Simulation summary

Li9Pd2O4F5 (#71) by r²SCAN+rVV10 → formation enthalpy -2.3 eV atom⁻¹
Li2Cr2Si2O11 (#146) by r²SCAN → total magnetic moment per atom 0.0 Bohr magnetons per atom
V4GaSiSb2 (I4/mcm) by r²SCAN → average volume per atom 17 Å³/atom
LiLuSi2O6 (#15) by r²SCAN → average volume per atom 12 Å³/atom